crystal  case  method  result
hydrogen-terminated Si$_{0.5}$Ge$_{0.5}$ (100)-(2×1) with singly capped dimer atoms, modified by adding 2.4 × 10¹⁴ cm⁻² of HCl  recoil ejection of SiCl3 from the surface, kick along the outward normal to the group SiCl3 as a whole, which has 1 Si-Ge bond to the surface and whose Si lies 1.08 Å below the highest atom, 1.22 nm² cell at 0 K, one trajectory after a recoil of 3.928 eV  r2SCAN molecular dynamics  rise of the SiCl3 (at 22.79 fs) 0.52 Å; rise of the SiCl3 (at 46.99 fs) 1.01 Å; rise of the SiCl3 (at 77.79 fs) 1.52 Å; rise of the SiCl3 (at 119.59 fs) 2.02 Å; rise of the SiCl3 (at 185.59 fs) 2.51 Å
surface formed when 10.2 Cl atoms per nm² are added to clean Si(100) with p(2×2) dimer buckling  recoil ejection of SiCl3 from the surface, kick along the outward normal to the group SiCl3 as a whole, which has 1 Si-Si bond to the surface and whose Si lies 1.03 Å below the highest atom, 1.18 nm² cell at 0 K, one trajectory after a recoil of 3.347 eV  r2SCAN molecular dynamics  rise of the SiCl3 (at 23.68 fs) 0.5 Å; rise of the SiCl3 (at 55.48 fs) 1.06 Å; rise of the SiCl3 (at 91.25 fs) 1.52 Å; rise of the SiCl3 (at 158.82 fs) 2.02 Å